Q: What does PBEsol give for In3Ga2PAs4 (010) in Cm, #8 (slab thickness = 8.3 Å)?
A: The ionization potential is 5.01 eV.

Task: estimate the r²SCAN result for K2ScSbTe4 in P2/m.
Answer: unit cell dimension a 7.675 Å, unit cell dimension b 4.390 Å and c lattice constant 8.516 Å

Q: What does LDA give for a neutral As vacancy (site 1 of 3) in TeAs2 in P-3m1 (63-atom cell, Te-rich) (remark: doubtful)?
A: The E_form is 1.51 eV.

Task: estimate the r²SCAN result for K_Sr in SrLu2O4 in Fddd, #70 (1 out of 4).
Answer: unit cell dimension a 9.652 Å, unit cell dimension b 9.651 Å, c lattice constant 9.667 Å, mean dopant-site bond length (CN = 4) 2.480 Å and relative change in volume per atom 0.822 %

Q: What does r²SCAN give for Ag8In3 in C2/m?
A: The average distance d_avg from In to the 12 nearest atoms is 2.973 Å.

Task: estimate the r²SCAN result for ZrO2 (010) in C2/m, #12 (slab thickness = 16.3 Å).
Answer: surface energy 1.46 J/m²
Experimentally, ZrO2 (phase not stated) has a mean surface energy of 0.6 J/m².

Q: What does PET-MAD-S 1.6+D3(BJ) (machine-learned potential) give for an atomically thin sheet of YPSe4 in P-1, #2 (1L nanosheet)?
A: The enthalpy of formation is -0.95 eV atom⁻¹.

Task: estimate the r²SCAN+rVV10 result for Ga substituting for Sn in PbSnS2 in R3m (1 in 7).
Answer: energy of substitution 0.49 eV

Q: What does rMS-RPBEl give for Cd_Al in CaCu2AlS4 in I-42m, #121 (1 out of 4)?
A: The density of states N(E) averaged over approximately EF ± 0.4 eV is 0.344 states/eV per atom.

Q: What does r²SCAN give for Al_Nb⁰ in Ti2NbAl9 in I4/mmm, #139 (cell size N_atoms = 48)?
A: The mean outward relaxation of the nearest neighbours around the defect is 0.026 Å and the maximum host-atom displacement is 0.040 Å.

Task: estimate the HSE06 result for Li2CdSiS4 (100) in I-4, #82 (slab thickness = 14.0 Å).
Answer: surface energy 0.54 J/m²

Task: estimate the r²SCAN result for In_Hf⁰ (next to 2 Hf, 2 In and 10 Zn) in Hf2Zn3In in Fmmm, #69 (cell size N_atoms = 36).
Answer: mean outward relaxation of the nearest neighbours around the defect 0.047 Å and maximum host-atom displacement 0.132 Å

Q: What does r²SCAN give for Vac_Cr⁰ in WCr2PtN in P4/mmm, #123 (cell size N_atoms = 40) (remark: doubtful)?
A: The total magnetic moment per cell is 1.072 μB.

Task: estimate the r²SCAN result for La2Zn6Ge3 (10-10) in P-62m, #189 (slab thickness = 13.2 Å).
Answer: surface energy 1.11 J/m²

Q: What does PBEsol give for Al_Ga⁰ in Ti2Mn2Rh2GaAl in P-4m2, #115 (cell size N_atoms = 32)?
A: The density of states N(E) averaged over approximately EF ± 0.4 eV is 0.901 states/eV per atom, the spin polarisation of the electronic states near the Fermi level is -73.54 %, the total magnetic moment per cell is 7.53 μB and the max. atomic spin moment ms is 1.120 μB.

Task: estimate the PBEsol result for SrI2 (010) in Pbca, #61 (slab thickness = 22.7 Å).
Answer: theoretical minimum direct energy gap 3.754 eV